| compound | case | method | mean Born effective charge of N, ⊥ c [e] | mean Born effective charge of nitrogen parallel to the c axis [e] |
|---|---|---|---|---|
| Mg/Si co-substituted wurtzite GaN with cation-site fractions of 16.7% Mg and 16.7% Si | (0001) film, biaxial strain ε = +2%, one quasi-random cation arrangement in a Ga₃₂Mg₈Si₈N₄₈ cell | r2SCAN+rVV10 | -2.62 | -2.72 |
| wurtzite GaN with Zn on 12.5% of the cation sites and Mo on 4.17% of the cation sites | stress-free, one quasi-random Ga40Zn6Mo2N48 cell | r2SCAN+rVV10 | -2.64 | -2.80 |
| Mg/Ta co-substituted wurtzite AlN with cation-site fractions of 25% Mg and 12.5% Ta | (0001) film, biaxial strain ε = +2%, one quasi-random cation arrangement in an Al₃₀Mg₁₂Ta₆N₄₈ cell | r2SCAN+rVV10 | -2.57 | -2.83 |
| wurtzite AlN with Zn on 16.7% of the cation sites and Si on 16.7% of the cation sites | (0001) film at +2% biaxial strain, one quasi-random Al32Zn8Si8N48 cell | r2SCAN+rVV10 | -2.56 | -2.70 |